{"formula": "Si, doped with 10^20.62 cm⁻³ Ga, grown at 900 °C", "xc": "r²SCAN", "log10 of the hole concentration in cm⁻³": 20.62, "solute supersaturation Δμ [eV]": 0.284}